Computed values

When the tetragonal (P42/nmc) phase of Hf₀.₅Zr₀.₅O₂ doped with Cd on 3.12% of cation sites, with 1.56% of the O sites vacant for charge compensation (fully relaxed, single Zr₁₆Hf₁₅CdO₆₃ SQS) is calculated with hybrid DFT (HSE06) (remark: the same calculation in r2SCAN+rVV10 missed its lab check), the mean static permittivity (at fixed strain) is 65.2, the lowest principal static permittivity (at fixed strain) is 19.6, the middle principal static permittivity (at fixed strain) is 77.4 and the highest principal static permittivity (at fixed strain) is 98.7.

When Sr-site-substituted SrTiO₃ in the perovskite structure (1 Ba per 4 f.u.) ((001) film clamped to the lattice of SrVO3, space group Cmm2, pseudocubic axes a ≤ b, single domain at 0 K and fixed strain) is calculated with DFT-LDA (remark: the same calculation in r2SCAN+rVV10 missed its lab check; for one orientation of the dopants; the cell is polar, so this may be a frozen ferroelectric's response; omits the quantum motion that keeps real SrTiO3 non-polar), the mean static permittivity is 65.9, the static permittivity normal to the film is 43.7, the static permittivity along a is 71.7, the static permittivity along b is 82.4 and the static permittivity along c is 43.7.

When TiO₂ in the rutile structure with Al on 2 of the Ti sites and 1 O site left vacant in 8 formula units ((001)-oriented film constrained to the RuO₂ lattice, most stable arrangement tested, Cm phase, ideal rutile frame with a ≤ b, single-domain state at fixed strain and 0 K) is calculated with r²SCAN+rVV10 with PBEsol's Born charges and ε∞ (remark: this method missed its lab check; undoped rutile TiO2 comes out much too soft), the mean static permittivity is 42.3, the static permittivity normal to the film is 63.6, the static permittivity along a is 31.6, the static permittivity along b is 31.6 and the static permittivity along c is 63.7.

When the monoclinic P21/c phase of Hf₀.₂₅Zr₀.₇₅O₂ with 6.25% uncompensated vacancies on the O sublattice (fully relaxed, single Zr₂₄Hf₈O₆₀ SQS) is calculated with hybrid DFT (HSE06) (remark: not checked against measurements), the mean static permittivity (at fixed strain) is 19.1, the mean optical permittivity is 5.38, the lowest principal static permittivity (at fixed strain) is 15.9, the middle principal static permittivity (at fixed strain) is 19.7 and the highest principal static permittivity (at fixed strain) is 21.7.